Calculated properties

With r²SCAN+U, we obtain for the dysprosium iron protactinium oxide DyFe2PaO8 (space group I-4m2, #119) an electron mass (in the ab plane) of 2.0 m_e and an electron mass (along c) of 19 m_e.

With r²SCAN+rVV10, we obtain for AgAuAl2Te4 (space group I-42m) an electron mass (in the ab plane) of 0.11 m_e and an electron mass (along c) of 0.18 m_e.

With r²SCAN+rVV10, we obtain for NH4CdCl3-type strontium hafnium selenide an electron mass (along b) of 0.32 m_e, an electron mass (along a) of 0.47 m_e and an electron mass (along c) of 0.54 m_e.

With r2SCAN meta-GGA, we obtain for CdSiP2 (space group I-42d) an electron mass (in the ab plane) of 0.30 m_e and an electron mass (along c) of 0.64 m_e.

Calculations on C15H17N3O3 (space group P-1, #2) with r²SCAN+rVV10 yield an electron mass (at 7° from the normal to the bc plane) of 18 m_e and an electron mass (at 15° from b) of 36 m_e.

With r2SCAN meta-GGA, we obtain for the potassium lithium thallium fluoride KLi2TlF6 (space group R3, #146) an electron mass (in the ab plane) of 0.81 m_e and an electron mass (along c) of 0.83 m_e.

With r2SCAN meta-GGA, we obtain for SrCaCdO2Cl2 (space group Cm) an electron mass (normal to the bc plane) of 0.46 m_e, an electron mass (along b) of 0.48 m_e and an electron mass (along c) of 0.49 m_e.

Calculations on the sodium lithium actinium arsenide NaLi2AcAs2 (space group P-3m1, #164) with r2SCAN meta-GGA yield an electron mass (in the ab plane) of 0.40 m_e and an electron mass (along c) of 1.4 m_e.

Calculations on the thallium silver molybdenum oxide Tl3AgMo2O8 (space group P-3m1, #164) with r2SCAN meta-GGA yield an electron mass (in the ab plane) of 2.0 m_e and an electron mass (along c) of 2.3 m_e.

With r²SCAN+rVV10, we obtain for Tl2PaI2Br4 (space group C2/m, #12) an electron mass (at 24° from the normal to the ab plane) of 3.2 m_e, an electron mass (along b) of 5.2 m_e and an electron mass (at 5° from [10−1]) of 8.3 m_e.

With r2SCAN meta-GGA, we obtain for the sodium niobium selenide NaNbSe2 (space group P6_3/mmc, #194) an electron mass (in the ab plane) of 0.80 m_e and an electron mass (along c) of 0.43 m_e.

With r²SCAN+rVV10, we obtain for C30H44N2O4 (space group P-1, #2) an electron mass (at 16° from [110]) of 18 m_e and an electron mass (at 22° from [1−10]) of 24 m_e.

Calculations on C15H13ClN4O2 (space group P-1, #2) with r²SCAN+rVV10 yield an electron mass (at 5° from [110]) of 4.2 m_e, an electron mass (at 26° from the normal to the bc plane) of 7.2 m_e and an electron mass (at 2° from the normal to the ab plane) of 31 m_e.

With r2SCAN meta-GGA, we obtain for the terbium iron gallium sulfide Tb3FeGaS7 (space group P6_3, #173) an electron mass (along c) of 1.9 m_e.

With r2SCAN meta-GGA, we obtain for FrHPO3F (space group P-1, #2) an electron mass (at 13° from [011]) of 0.43 m_e, an electron mass (at 7° from the normal to the bc plane) of 0.44 m_e and an electron mass (at 13° from b) of 0.47 m_e.

With r2SCAN meta-GGA, we obtain for Li2MnZrS4 (space group P2/m) an electron mass (along b) of 0.28 m_e, an electron mass (along [101]) of 0.63 m_e and an electron mass (along [10−1]) of 7.7 m_e.